DFT results

Crystal, Symmetry, Functional, Remark, Result
FeMnTa₄B₄, #128, r²SCAN, -, calculated band gap 0.00 eV
MgLaCaH₇, #107, r²SCAN, -, volume 10.9 Å³ per atom
Rh₂Fe₆N, #139, r²SCAN, -, largest atomic moment 3.23 μB; magnetisation 2.10 T; size of the spin polarisation at Fermi level 45 %; lead of parallel spins over the best other order 28 meV per magnetic atom
FeOCl, Pca21, r²SCAN+U, -, calculated least direct gap 2.49 eV
YbUN2, I41/amd, r²SCAN, -, density 12.63 g/cm³; energy above competing phases 31 meV/atom; cohesive energy 5.89 eV/atom; states at Fermi level 0.48 per eV per atom
BaMnNiP2, P4/nmm, r²SCAN, -, calculated band gap 0.00 eV
CrFe₃Sr₄O₈, #139, r²SCAN, -, volume 13.7 Å³ per atom
Ga₃Zr, #194, r²SCAN, -, formation energy -0.39 eV per atom
MoVLiCl₆, #149, r²SCAN+U, -, formation energy -1.53 eV per atom
FeF₃, #155, r²SCAN+U, -, calculated least direct gap 3.93 eV
Mg2AgAlGe2, P-4m2, PBE, -, density 4.69 g/cm³; energy above competing phases 73 meV/atom; cohesive energy 2.83 eV/atom; states at Fermi level 0.30 per eV per atom
Fe₄KRbO₇, #186, r²SCAN, -, formation energy -1.70 eV per atom
Gd₆O₇NF, #8, r²SCAN, -, volume 14.6 Å³ per atom
CrMnO₄, #88, r²SCAN+U, -, formation energy -1.94 eV per atom
ReLaRb₂O₆, #225, PBE, -, net magnetic moment 0.00 μB per atom
NaKRbSb, #216, HSE06, -, calculated least direct gap 1.44 eV
CoCrO₅As, #15, a study of an altermagnet's splitting in HSE06 (with r²SCAN+U's k-mesh correction), from a coarse k-mesh, mean altermagnetic splitting in HSE06 0.079 eV
ilmenite-type NbLiO₃, #148, PBE, -, net magnetic moment 0.00 μB per atom
Tm2YbMg, Fm-3m, PBE, 4f moments left out, net magnetic moment 0.00 μB per atom
alpha-Al₁₁La₃, -, PBE, -, volume 21.1 Å³ per atom
orthorhombic YFeO3, Pnma, a study of an altermagnet's splitting in HSE06 (with r²SCAN+U's k-mesh correction), from a coarse k-mesh, mean altermagnetic splitting in HSE06 0.017 eV
NiEu₂LiN₂, #47, r²SCAN, -, formation energy -0.81 eV per atom
B3 AgBr, -, r²SCAN+rVV10, -, net magnetic moment 0.00 μB per atom
AlOs₃Zr₂, #194, r²SCAN, -, net magnetic moment 0.25 μB per atom
CuKO₂, #63, r²SCAN+rVV10, -, bulk modulus 43 GPa
BeRh₂CaB₂, #65, PBE, -, formation energy -0.39 eV per atom
Al₂MgGeO₆, #146, r²SCAN, -, energy above competing phases 31 meV/atom
MoVKO₆, #2, HSE06, -, calculated band gap 4.26 eV
Tl3GaF6, P-31c, PBE, -, calculated least direct gap 4.33 eV
TlCuHg2O4, I4/m, HSE06, -, calculated band gap 1.59 eV
TaAuBr₈, #2, HSE06, -, calculated least direct gap 2.21 eV
AlBaRbF₆, #156, HSE06, -, calculated least direct gap 10.24 eV